First-principles data

## BaAg2SiSe2S2 in C2
HSE06 results
electronic dielectric constant: 5.84
index of refraction (n): 2.42
n_max − n_min: 0.169
sub-gap reflectivity R: 0.172
electronic dipole polarizability: 28.6 Å³ per formula unit

## MnSe4TiV in Cm
r²SCAN+U and PBEsol+U results
electronic dielectric constant: 17.9
ionic permittivity: 15.6
index of refraction (n): 4.23
n_max − n_min: 1.261
sub-gap reflectivity R: 0.381
electronic dipole polarizability: 29.9 Å³ per formula unit

## erbium ferrite in Pnma
HSE06 results
electronic dielectric constant: 4.95
index of refraction (n): 2.22
n_max − n_min: 0.057
sub-gap reflectivity R: 0.144
electronic dipole polarizability: 7.50 Å³ per formula unit

## BeTe2Zn in Pna2_1
r²SCAN and r²SCAN+rVV10 results
electronic dielectric constant: 7.30
ionic permittivity: 1.88
index of refraction (n): 2.70
n_max − n_min: 0.047
sub-gap reflectivity R: 0.211
electronic dipole polarizability: 16.2 Å³ per formula unit

## NdBr3 in Cmcm
HSE06 results
electronic dielectric constant: 4.07
index of refraction (n): 2.02
n_max − n_min: 0.195
sub-gap reflectivity R: 0.114
electronic dipole polarizability: 14.4 Å³ per formula unit

## LiMnO(PO4) in P-1
HSE06 results
electronic dielectric constant: 4.58
index of refraction (n): 2.14
n_max − n_min: 0.440
sub-gap reflectivity R: 0.132
electronic dipole polarizability: 10.3 Å³ per formula unit

## GdKTe4 in P4/nbm
r²SCAN+rVV10 and PBEsol results
electronic dielectric constant: 12.1
ionic permittivity: 2.98
index of refraction (n): 3.47
n_max − n_min: 1.646
sub-gap reflectivity R: 0.306
electronic dipole polarizability: 38.1 Å³ per formula unit

## Ag2CdSe2SiTe2 in C2
HSE06 results
electronic dielectric constant: 7.48
index of refraction (n): 2.74
n_max − n_min: 0.095
sub-gap reflectivity R: 0.216
electronic dipole polarizability: 36.4 Å³ per formula unit